Simulation summary

near-interface Al_In in an a-HfO₂/a-In₂O₃ stack (3.0 Å into the amorphous In2O3 from interface 1) was studied in DFT-HSE06 (remark: one site in one model; shallow levels aren't counted), where its stable charge state at the VBM of amorphous In₂O₃ equals 2 e and its stable charge q with the Fermi energy at the amorphous In₂O₃ conduction-band edge equals 0.00 e.